BaAg2GeTe4 (space group I222), (100) surface | r²SCAN+rVV10 | specific surface energy: 0.3 J/m2
Li6SrBi2Te (space group R3m), temperature: 300 | r²SCAN+rVV10 | lattice contribution to the thermal conductivity at 300 K, maximized over direction (Boltzmann equation, r2SCAN functional): 1.79 W/m-K | average lattice thermal conductivity κL at 300 K without isotope scattering (Boltzmann transport equation, r2SCAN): 1.62 W/m-K | four-phonon scattering fraction for heat-carrying modes at 300 K from the Boltzmann transport equation with r2SCAN: 23.2 % | Λ50 at 300 K (phonon BTE, r2SCAN): 22.5 nm | κph,a (300 K, r2SCAN BTE): 1.79 W/m-K | κph(300 K) parallel to b from the Peierls–Boltzmann equation at the r²SCAN level: 1.79 W/m-K